Calculated properties

HSE run on ordered AlSb0.5As0.5 (space group P-4m2), Er_Al, alloy with an ordered atomic arrangement finished: d_min(Er–As), q = 0 = 2.74 Å, Er displacement from the ideal lattice site, charge state 0 = 0.22 Å